{"compound": "(0001) face of beta-Si3N4 bearing 6.0 NH2 and 6.0 NH species per square nanometre", "system": "Zr atom (in Cl2H2NZr; bonded to N and 2 Cl, and to 4 N of the surface) of the adsorbed product of the step N-ZrCl3* + NH3 → N-ZrCl2(NH2)* + HCl (earlier: ZrCl4 binds at N-H and loses Cl as HCl), adsorbate coverage of 0.67 per nm²", "method": "r²SCAN ΔSCF on r²SCAN+rVV10 geometries", "remark": "its lab check passed, but had no case like this; its calibration, in a metal, may not carry over; the product may have lower forms; less sure for a transition metal in a compound", "binding energy E_b of the zirconium 3d5/2 level with respect to the vacuum level of the surface without adsorbates (calibrated to one measured line) [eV]": 184.97}
{"compound": "α-cristobalite SiO2(101) with 4.9 single silanols per nm²", "system": "Zr atom (in C6H17N2OZr; bonded to 2 N and O, and to 2 O of the surface) of the adsorbed product of the step O-Zr(NEtMe)3* + H2O → O-Zr(NEtMe)2(OH)* + HNEtMe (earlier: Zr(NEtMe)4 binds at O-H and loses NEtMe as HNEtMe), coverage 0.61 per nm²", "method": "r²SCAN ΔSCF on r²SCAN+rVV10 geometries", "remark": "its lab check passed, but had no case like this; its calibration, in a metal, may not carry over; the product may have lower forms; less sure for a transition metal in a compound", "binding energy E_b of the zirconium 3d5/2 level with respect to the vacuum level of the surface without adsorbates (calibrated to one measured line) [eV]": 186.31}
{"compound": "hydroxylated α-Al2O3 (0001) facet with bridge-bonded OH at a surface concentration of 15.3/nm²", "system": "Zr atom (bonded to 4 I, and to 3 O of the surface) of intact adsorbed ZrI4, adsorbate coverage of 0.73 per nm²", "method": "PBEsol ΔSCF on r²SCAN+rVV10 geometries", "remark": "its lab check passed, but had no case like this; its calibration, in a metal, may not carry over; less sure for a transition metal in a compound", "binding energy E_b of the zirconium 3d5/2 level with respect to the vacuum level of the surface without adsorbates (calibrated to one measured line) [eV]": 185.74}
{"compound": "hydroxylated monoclinic ZrO2(-111), with 4.5 bridging OH per nm²", "system": "surface Zr atom (bonded to 6 O, and to N of the adsorbate; 1.2 Å below the adsorbate-free surface's top heavy atom) beside the adsorbed product of the step (O)2Zr(NMe2)2* + H2O → (O)2Zr(NMe2)(OH)* + HNMe2 (earlier: Zr(NMe2)4 binds at O-H and loses NMe2 as HNMe2, then the grafted group loses NMe2 as HNMe2 to another O-H), coverage 0.75 per nm²", "method": "PBEsol ΔSCF on r²SCAN+rVV10 geometries", "remark": "its lab check passed, but had no case like this; its calibration, in a metal, may not carry over; the product may have lower forms; less sure for a transition metal in a compound", "binding energy E_b of the zirconium 3d5/2 level with respect to the vacuum level of the surface without adsorbates (calibrated to one measured line) [eV]": 185.80}
{"compound": "Si(100)-(2×1):F with F–Si–Si–F dimers", "system": "Zr atom (in Cl3Zr; bonded to 3 Cl, and to 3 F of the surface) of reacted ZrCl4 (split into Cl3FZr (with F from the slab, on F) and Cl (on Si)), adsorbate coverage of 0.85 per nm²", "method": "r²SCAN ΔSCF on r²SCAN+rVV10 geometries", "remark": "its lab check passed, but had no case like this; its calibration, in a metal, may not carry over; other products may be lower; less sure, as electrons probably drifted into a level that the hole pulls down; less sure for a transition metal in a compound", "binding energy E_b of the zirconium 3d5/2 level with respect to the vacuum level of the surface without adsorbates (calibrated to one measured line) [eV]": 188.46}
{"compound": "HfO2(-111) (monoclinic, hydroxylated, 2.3 terminal OH nm⁻² + 2.3 bridging OH nm⁻²)", "system": "Zr atom (bonded to 4 N, and to 2 O of the surface) of intact adsorbed Zr(NMe2)4, adsorbate coverage of 0.76 per nm²", "method": "HSE06 ΔSCF on r²SCAN+rVV10 geometries", "remark": "its lab check passed, but had no case like this; its calibration, in a metal, may not carry over; at best metastable, as a reacted form is lower; less sure for a transition metal in a compound", "binding energy E_b of the zirconium 3d5/2 level with respect to the vacuum level of the surface without adsorbates (calibrated to one measured line) [eV]": 186.07}
{"compound": "gaseous (cyclopentadienyl)tris(dimethylamido)zirconium (ZrCp(NMe2)3)", "system": "Zr atom (bonded to 3 N and 5 C), free gas-phase molecule", "method": "RPBE ΔSCF on r²SCAN+rVV10 geometries", "remark": "its lab check passed, but lacked some of these elements; its calibration, in a metal, may not carry over; less sure for a transition metal in a compound", "E_B(Zr 3d5/2) (E_vac = 0, calibrated to one experimental line) [eV]": 185.26}
{"compound": "hydroxylated (0001) surface of wurtzite ZnO with 5.6 bridging OH groups per nm²", "system": "Zr atom (in C6H18N3Zr; bonded to 3 N, and to 2 O of the surface) of the adsorbed product of the step O-H* + Zr(NMe2)4 → O-Zr(NMe2)3* + HNMe2, adsorbate coverage of 0.92 per nm²", "method": "HSE06 ΔSCF on r²SCAN+rVV10 geometries", "remark": "its lab check passed, but had no case like this; the slab has an unscreened polarization field; the slab's own field lowers the top's lines by roughly 0.2 eV against the substrate's; its calibration, in a metal, may not carry over; the product may have lower forms; less sure for a transition metal in a compound", "binding energy E_b of the zirconium 3d5/2 level with respect to the vacuum level of the surface without adsorbates (calibrated to one measured line) [eV]": 183.69}